Simulation summary

| compound | space group | system | method | remark | result |
|---|---|---|---|---|---|
| tetragonal Mg1 Ni2 P2 | I4/mmm, no. 139 | - | hybrid DFT (HSE06) | - | electronic density of states near the Fermi level (within about 0.2 eV) 0.307 states/eV per atom |
| Ga7AlAs8 | Fmm2 | Si substituting for Ga (site 2 of 3), 1 in 14 | DFT (r2SCAN) | doubtful | energy of substitution 1.61 eV |
| rhombohedral Pd3 Se4 | R$\bar{3}$m, no. 166 | neutral Se-on-Pd antisite defect (SePd) (next to 6 Se), 28-atom cell | r²SCAN+rVV10 | - | mean radial displacement of the defect's first coordination shell (positive outward) 0.132 Å; largest displacement of a host atom 0.133 Å |
| Cr4Ru | I4/m | (100) surface, 9.6 Å film | DFT-PBEsol | - | electronic density of states near the Fermi level (within about 0.2 eV) 1.066 states/eV per atom |
| trigonal Ag7 Pd2 | P$\bar{3}$1m, no. 162 | (10$\bar{1}$0) surface, 12.8 Å film | DFT (r2SCAN) | - | surface energy γ 1.26 J m-2 |
| orthorhombic Bi1 Cs4 Cu2 Sb1 | Amm2, no. 38 | substitutional Zn on the Cu site (ZnCu), 1 in 8 | hybrid DFT (HSE06) | - | calculated width of the largest electronic gap close to E$_{F}$ 0.924 eV; calculated E$_{LUMO}$ − E$_{HOMO}$ 0.162 eV; cell spin magnetic moment 1 μB; highest spin moment of any atom 0.091 μB |
| GeSi3 | Pmmn | - | HSE12 | - | calculated energy gap 1.33 eV |
| triclinic Cl4 K1 Rb1 | P$\bar{1}$, no. 2 | - | DFT (r2SCAN) | doubtful: it includes the strain energy of another functional's geometry | mixing energy relative to KCl$_{2}$ and RbCl$_{2}$ in the C2/m structure 5.104 meV atom⁻¹ |